Compound & Space group & System & Method & Remark & Result \\
\hline
HfZrO4 & Pc & Ga on Hf's site next to Ti on Hf's site, an ordered alloy, in its lowest form at each charge & r²SCAN & the pair may not be bound; the supercell may bias an open shell's anisotropy; not checked against measurements & minimum principal component of the elastic dipole tensor, charge state -2, Fermi level at the valence band maximum (positive for expansion) -3.0 eV; intermediate principal component of the defect elastic dipole in charge state -2, Fermi energy at the valence-band maximum, positive for a defect that expands the host 0.5 eV; maximum eigenvalue of the elastic dipole tensor P$_{ij}$ for q = -2 and E$_F$ = E$_{VBM}$ (positive = expansive) 4.4 eV \\
monoclinic gallium sesquioxide & - & Cl–Zn defect pair ($\mathrm{Cl_{O}}$–$\mathrm{Zn_{Ga}}$), in its lowest form at each charge & DD-r²SCAN & the supercell may bias an open shell's anisotropy; not checked against measurements & minimum principal component of the elastic dipole tensor, charge state +1, Fermi level at the valence band maximum (positive for expansion) 15.0 eV; intermediate principal component of the defect elastic dipole in charge state +1, Fermi energy at the valence-band maximum, positive for a defect that expands the host 15.8 eV; maximum eigenvalue of the elastic dipole tensor P$_{ij}$ for q = +1 and E$_F$ = E$_{VBM}$ (positive = expansive) 16.8 eV \\
aluminium nitride (AlN) & - & Be–vacancy defect pair ($\mathrm{Be_{Al}}$–$\mathrm{Va_{Al}}$), in its lowest form at each charge & HSE06 & the spin is unsure; the pair may not be bound; not checked against measurements & minimum principal component of the elastic dipole tensor, charge state -2, Fermi level at the valence band maximum (positive for expansion) -10.5 eV; intermediate principal component of the defect elastic dipole in charge state -2, Fermi energy at the valence-band maximum, positive for a defect that expands the host 7.6 eV; maximum eigenvalue of the elastic dipole tensor P$_{ij}$ for q = -2 and E$_F$ = E$_{VBM}$ (positive = expansive) 10.2 eV \\
monoclinic HfO2 & P21/c & F on O's site next to La on Hf's site, in its lowest form at each charge & r²SCAN & not checked against measurements & minimum principal component of the elastic dipole tensor, charge state -2, Fermi level at the valence band maximum (positive for expansion) 16.2 eV; intermediate principal component of the defect elastic dipole in charge state -2, Fermi energy at the valence-band maximum, positive for a defect that expands the host 20.0 eV; maximum eigenvalue of the elastic dipole tensor P$_{ij}$ for q = -2 and E$_F$ = E$_{VBM}$ (positive = expansive) 26.0 eV \\
4H-SiC & P63mc & Si on C's site next to Si on C's site, in its lowest form at each charge & HSE06 & not checked against measurements & minimum principal component of the elastic dipole tensor, charge state +2, Fermi level at the valence band maximum (positive for expansion) 16.3 eV; intermediate principal component of the defect elastic dipole in charge state +2, Fermi energy at the valence-band maximum, positive for a defect that expands the host 45.8 eV; maximum eigenvalue of the elastic dipole tensor P$_{ij}$ for q = +2 and E$_F$ = E$_{VBM}$ (positive = expansive) 52.8 eV \\
monoclinic zirconium(IV) oxide & P2$_1$/c, No. 14 & Ge–N defect pair ($\mathrm{Ge_{Zr}}$–$\mathrm{N_{O}}$), in its lowest form at each charge & HSE06 & not checked against measurements & minimum principal component of the elastic dipole tensor, charge state +1, Fermi level at the valence band maximum (positive for expansion) -4.6 eV; intermediate principal component of the defect elastic dipole in charge state +1, Fermi energy at the valence-band maximum, positive for a defect that expands the host -2.1 eV; maximum eigenvalue of the elastic dipole tensor P$_{ij}$ for q = +1 and E$_F$ = E$_{VBM}$ (positive = expansive) 2.7 eV \\
aluminium arsenide (AlAs) & - & Zn replacing Al ($\mathrm{Zn_{Al}}$), in its lowest form at each charge & r²SCAN & not checked against measurements & lowest eigenvalue of the elastic dipole tensor in charge state 0 (positive for lattice expansion) -4.5 eV; median of the three elastic dipole tensor eigenvalues for the defect with charge 0 (positive when the crystal tends to expand) 2.1 eV; largest principal value of the elastic dipole tensor in charge state 0 (positive for lattice expansion) 2.1 eV \\
rhombohedral lanthanum aluminium oxide & R$\bar{3}$c, No. 167 & N–vacancy defect pair ($\mathrm{N_{O}}$–$\mathrm{Va_{O}}$), in its lowest form at each charge & HSE06 & rough, as the host's stress is far from linear; not checked against measurements & minimum principal component of the elastic dipole tensor, charge state +1, Fermi level at the valence band maximum (positive for expansion) -3.1 eV; intermediate principal component of the defect elastic dipole in charge state +1, Fermi energy at the valence-band maximum, positive for a defect that expands the host 3.6 eV; maximum eigenvalue of the elastic dipole tensor P$_{ij}$ for q = +1 and E$_F$ = E$_{VBM}$ (positive = expansive) 5.0 eV \\
hafnium(IV) silicate (HfSiO$_4$) & I4$_1$/amd, No. 141 & Al–H defect pair ($\mathrm{Al_{Si}}$–$\mathrm{H_{i}}$), in its lowest form at each charge & DD-r²SCAN & not checked against measurements & lowest eigenvalue of the elastic dipole tensor in charge state 0 (positive for lattice expansion) 4.3 eV; median of the three elastic dipole tensor eigenvalues for the defect with charge 0 (positive when the crystal tends to expand) 9.7 eV; largest principal value of the elastic dipole tensor in charge state 0 (positive for lattice expansion) 13.3 eV \\
corundum (aluminum(III) oxide) & - & Si–Zn defect pair ($\mathrm{Si_{Al}}$–$\mathrm{Zn_{Al}}$), in its lowest form at each charge & HSE06 & the supercell may bias an open shell's anisotropy; not checked against measurements & minimum principal component of the elastic dipole tensor, charge state +1, Fermi level at the valence band maximum (positive for expansion) -2.3 eV; intermediate principal component of the defect elastic dipole in charge state +1, Fermi energy at the valence-band maximum, positive for a defect that expands the host 1.3 eV; maximum eigenvalue of the elastic dipole tensor P$_{ij}$ for q = +1 and E$_F$ = E$_{VBM}$ (positive = expansive) 8.6 eV \\
cubic boron monoarsenide & - & Be–vacancy defect pair ($\mathrm{Be_{B}}$–$\mathrm{Va_{As}}$), in its lowest form at each charge & HSE06 & not checked against measurements & lowest eigenvalue of the elastic dipole tensor in charge state 0 (positive for lattice expansion) -7.1 eV; median of the three elastic dipole tensor eigenvalues for the defect with charge 0 (positive when the crystal tends to expand) 0.4 eV; largest principal value of the elastic dipole tensor in charge state 0 (positive for lattice expansion) 0.4 eV \\
bcc elemental tantalum & - & Ag–vacancy defect pair ($\mathrm{Ag_{Ta}}$–$\mathrm{Va_{Ta}}$), in the lowest form on its migration path & RPBE & the same calculation in PBEsol missed its lab check & P$_{min}$, lowest principal value of the elastic dipole tensor P$_{ij}$ (P > 0 for expansion) -10.6 eV; middle principal value of the elastic dipole tensor P$_{ij}$ (positive = expands the crystal) -10.6 eV; largest principal value of the elastic dipole tensor (positive for lattice expansion) -9.6 eV \\
gallium mononitride (GaN) & - & Ca–Ge defect pair ($\mathrm{Ca_{Ga}}$–$\mathrm{Ge_{Ga}}$), in its lowest form at each charge & DD-r²SCAN & not checked against measurements & minimum principal component of the elastic dipole tensor, charge state +1, Fermi level at the valence band maximum (positive for expansion) 9.5 eV; intermediate principal component of the defect elastic dipole in charge state +1, Fermi energy at the valence-band maximum, positive for a defect that expands the host 15.0 eV; maximum eigenvalue of the elastic dipole tensor P$_{ij}$ for q = +1 and E$_F$ = E$_{VBM}$ (positive = expansive) 15.3 eV \\
cuprite red copper oxide & - & N in an interstitial position ($\mathrm{N_{i}}$), in the lowest form on its migration path & HSE06 & a rival form or path lies close; the supercell may bias an open shell's anisotropy; not checked against measurements & minimum principal component of the elastic dipole tensor, charge state +1, Fermi level at the valence band maximum (positive for expansion) 1.2 eV; intermediate principal component of the defect elastic dipole in charge state +1, Fermi energy at the valence-band maximum, positive for a defect that expands the host 1.9 eV; maximum eigenvalue of the elastic dipole tensor P$_{ij}$ for q = +1 and E$_F$ = E$_{VBM}$ (positive = expansive) 4.1 eV \\
anatase titanium(IV) oxide & I4$_1$/amd, No. 141 & Cu in an interstitial position ($\mathrm{Cu_{i}}$), in the lowest form on its migration path & HSE06 & not checked against measurements & minimum principal component of the elastic dipole tensor, charge state +1, Fermi level at the valence band maximum (positive for expansion) 7.4 eV; intermediate principal component of the defect elastic dipole in charge state +1, Fermi energy at the valence-band maximum, positive for a defect that expands the host 9.2 eV; maximum eigenvalue of the elastic dipole tensor P$_{ij}$ for q = +1 and E$_F$ = E$_{VBM}$ (positive = expansive) 9.2 eV \\
cubic yttrium sesquioxide & - & N–N defect pair ($\mathrm{N_{O}}$–$\mathrm{N_{O}}$), in its lowest form at each charge & r²SCAN & the supercell may bias an open shell's anisotropy; not checked against measurements & minimum principal component of the elastic dipole tensor, charge state +3, Fermi level at the valence band maximum (positive for expansion) 6.3 eV; intermediate principal component of the defect elastic dipole in charge state +3, Fermi energy at the valence-band maximum, positive for a defect that expands the host 12.0 eV; maximum eigenvalue of the elastic dipole tensor P$_{ij}$ for q = +3 and E$_F$ = E$_{VBM}$ (positive = expansive) 15.4 eV \\